First-principles data

r2SCAN+D4 gives GaAl2As2Sb [Imm2] (+1.2% biaxial strain in the (010) plane) an energy relative to the unstrained cell of 3.189 meV/atom and a mean in-plane stress, positive in tension of 1.752 GPa. HSE06+D3(BJ) predicts that VMoNbS6 [Cm] (+1% biaxial strain in the (001) plane) has an energy relative to the unstrained cell of 3.057 meV/atom and a mean in-plane stress, positive in tension of 2.897 GPa. r2SCAN+D3(BJ) predicts that BSe [R3̄m] (biaxial ε_∥ = -0.8%, (0001) plane) has an energy relative to the unstrained cell of 1.811 meV/atom and a mean in-plane stress, positive in tension of -2.336 GPa. PET-MAD-S 1.6+D3(BJ) (machine-learned potential) gives Ba3CaTe4 [Cmmm] (+2% biaxial strain in the (001) plane) an energy relative to the unstrained cell of 6.336 meV/atom and a mean in-plane stress, positive in tension of 1.206 GPa. r²SCAN gives ZrPtGe [F4̄3m] (biaxial ε_∥ = -3%, (001) plane) an energy relative to the unstrained cell of 24.28 meV/atom and a mean in-plane stress, positive in tension of -6.648 GPa. PBEsol gives RuGa₂ [Fddd] (biaxial ε_∥ = +1.5%, (001) plane) an energy relative to the unstrained cell of 5.109 meV/atom and a mean in-plane stress, positive in tension of 4.261 GPa. r²SCAN gives La6MoO12 [R-3] (-0.75% biaxial strain in the (10-10) plane) an energy relative to the unstrained cell of 1.169 meV/atom and a mean in-plane stress, positive in tension of -1.575 GPa. r2SCAN+D3(BJ) predicts that GaS [R3m] (biaxial ε_∥ = +1.5%, (0001) plane) has an energy relative to the unstrained cell of 4.201 meV/atom and a mean in-plane stress, positive in tension of 2.159 GPa. r²SCAN gives Al₂GeTe [I4̄2d] (+0.75% shear, axes [100] and [001]) an energy relative to the unstrained cell of 0.195 meV/atom and a shear stress of 0.311 GPa. MEAM (force field) predicts that D1a WNi₄ (uniaxially strained by -2.4% along [110]) has an energy relative to the unstrained cell of 4.562 meV/atom and a uniaxial stress, positive in tension of -5.331 GPa. LDA gives PtS₂ [P6₃mc] (biaxial ε_∥ = -0.8%, (0001) plane) an energy relative to the unstrained cell of 1.743 meV/atom and a mean in-plane stress, positive in tension of -1.866 GPa. LDA predicts that AlBP₂ [Pmn2₁] (uniaxially strained by +2.4% along [001]) has an energy relative to the unstrained cell of 5.721 meV/atom and a uniaxial stress, positive in tension of 4.996 GPa.